KCoMnCl5 [C2/c]
functional: r²SCAN+U+rVV10
closest Co–Cl contact distance: 2.27 Å
closest Mn–Cl contact distance: 2.43 Å
closest K–Cl contact distance: 3.06 Å

Ni4PdIn [F-43m]
functional: r2SCAN meta-GGA
shortest Ni–Ni distance: 2.37 Å
closest Ni–In contact distance: 2.79 Å
closest Ni–Pd contact distance: 2.79 Å

Mg2InIrO6 [R3]
functional: r2SCAN meta-GGA
closest Ir–O contact distance: 1.97 Å
closest Mg–O contact distance: 2.01 Å
closest In–O contact distance: 2.10 Å

Cs2KCmI6 [Fm-3m]
functional: r²SCAN+rVV10
nearest-neighbour distance d(Cm–I): 3.04 Å
closest K–I contact distance: 3.27 Å
closest Cs–I contact distance: 4.46 Å

Nb6Ir7Al16 [Fm-3m]
functional: r2SCAN meta-GGA
closest Ir–Al contact distance: 2.47 Å
closest Nb–Al contact distance: 2.78 Å

Mn2ScO5 [Pbam]
functional: r²SCAN+U
closest Mn–O contact distance: 1.86 Å
closest Sc–O contact distance: 2.10 Å

YMg2Pd4Al [R-3m]
functional: r2SCAN meta-GGA
closest Pd–Al contact distance: 2.52 Å
closest Mg–Pd contact distance: 2.64 Å
closest Y–Pd contact distance: 2.91 Å

Tl2Pb2Ge2O7 [P-3m1]
functional: r2SCAN meta-GGA
closest Ge–O contact distance: 1.75 Å
closest Pb–O contact distance: 2.20 Å
closest Tl–O contact distance: 2.90 Å

Hf2CoNi9 [P4/mmm]
functional: r2SCAN meta-GGA
closest Co–Ni contact distance: 2.46 Å
shortest Ni–Ni distance: 2.46 Å
closest Hf–Ni contact distance: 2.58 Å

Rb2NaGeBr5 [Cmc21]
functional: r²SCAN+rVV10
closest Ge–Br contact distance: 2.60 Å
closest Na–Br contact distance: 2.91 Å
closest Rb–Br contact distance: 3.29 Å

Ni5SnSi [P4/mmm]
functional: r2SCAN meta-GGA
closest Ni–Si contact distance: 2.27 Å
shortest Ni–Ni distance: 2.61 Å
closest Ni–Sn contact distance: 2.61 Å

Ti3MnIr4 [P4/mmm]
functional: r2SCAN meta-GGA
closest Ti–Ir contact distance: 2.67 Å
closest Mn–Ir contact distance: 2.69 Å